{"compound": "amorphous InGaZnO_x (In/Ga/Zn molar ratio 1/4/1)", "system": "O atom (bonded to 1 In, 1 Ga and 1 Zn; 3.45 Å from the defect) at interstitial H (charge +1; as a hydroxyl; nearest metals Ga at 2.4 Å, Ga at 2.4 Å, Ga at 2.7 Å, In at 3.1 Å and Ga at 3.1 Å)", "method": "LAK on r2SCAN geometries", "remark": "such values missed their lab check; a learned potential made the glass", "¹⁷O quadrupolar coupling constant C_Q [MHz]": 4.66}
{"compound": "Si0.5Ge0.5(100) surface with every dimer capped by OH at Si and H at Ge, on alternating sides of the row", "system": "reaction O-H* + ZnEt2 → O-ZnEt* + C2H6 (first ligand exchange), 1.22 nm² cell", "method": "r2SCAN+rVV10", "remark": "one random arrangement of the alloy", "Zn-O bond length of the newly formed bond in the product [Å]": 1.78}
{"compound": "amorphous InGaZnO_x (In/Ga/Zn molar ratio 1/3/6)", "system": "hydroxyl's O at interstitial H (charge +1)", "method": "r2SCAN with a full core hole", "remark": "such values missed their lab check; a learned potential made the glass; some sites aren't minima in HSE06; some sites include a lasting rearrangement of the glass", "site-averaged O K-edge onset shift ΔE_onset (31 sites, relative to the same atom in the defect-free cell) [eV]": 1.79, "O K-edge absorption onset shift relative to the same atom without the defect, minimum over 31 sites [eV]": 0.83, "highest value over 31 sites of the oxygen K-edge X-ray absorption onset shift, referenced to the same atom without the defect [eV]": 2.34, "SD (1σ) of the shift in O K-edge XANES onset energy over 31 sites [eV]": 0.37, "mean shift of the O K-edge absorption onset for the 7 sites coordinated by 1 Ga and 1 Zn, relative to the same atom in the defect-free structure [eV]": 1.64, "mean shift of the O K-edge absorption onset for the 3 sites coordinated by 1 Ga and 2 Zn, relative to the same atom in the defect-free structure [eV]": 1.79}
{"compound": "hexagonal La2O3", "space_group": "P-3m1", "system": "Si on La's site next to Zr on La's site, charge +1, spin 1/2, about Cs symmetry, nucleus: La with 7 O at 2.40 to 2.66 Å, 4.01 Å from the atom with the most spin, mean of 2 alike", "method": "DD-PBE0 on HSE06 geometries", "remark": "this charge is never the stable one", "Voronoi atomic spin population ρ [electrons]": 0.004}